First-principles data

RbCo$_2$SbBr$_8$ (R-3) | r2SCAN+U+rVV10 | mean electron mass 9.70 electron masses